DFT results

1. tetragonal barium calcium molybdenum oxide Ba2CaMoO6 [I4/m]: r2SCAN calculated density 5.70 g/cm3, cohesive energy (E_coh) 5.83 eV per atom